First-principles data

r²SCAN predicts that Hf-doped Σ11 (332)[11̄0] symmetric tilt grain boundary in bcc Mo (solute swapped for a Mo atom 1.9 Å from the plane of the boundary, one per 0.93 nm² of boundary area) (remark: this method missed its lab check) has a segregation energy ΔE_seg from a bulk Mo substitutional site (negative if bound) of 0.48 eV.